Simulation summary

1. TiV3 (P4/nmm), (100) surface, 6.0 Å film: SevenNet-l3i5 (machine-learned potential) surface energy γ 2.16 J m-2
2. Au4Cu (100) surface (I4/m), 9.6 Å film: DFT (r2SCAN) (remark: doubtful: it includes the strain energy of another functional's geometry) surface energy γ 1.21 J m-2; vs observed: Cu0.2Au0.8 (alloy): mean surface energy 1.14 J/m² (1123 K)
3. Mo2RuCu (110) surface (P4mm), 9.0 Å film: DFT-PBEsol surface energy γ 2.21 J m-2
4. In2Al3As5 (010) surface (Cm), 4.1 Å film: mBEEF (remark: doubtful: it includes the strain energy of another functional's geometry) surface energy γ 0.54 J m-2